First-principles data

rev-vdW-DF2 run on Rh(C2H4)2 adsorbed on Al/Rh-terminated RhAl(110) precovered with 5.9 AlCl per nm², 1.01 nm² cell finished: d(Rh_ads–Al_surf), shortest = 2.59 Å, shortest bond between an Rh atom of the adsorbate and an Rh atom of the surface = 3.12 Å, longest intra-adsorbate Rh-C bond length = 2.31 Å, internal C-C bond length of the adsorbate = 1.38 Å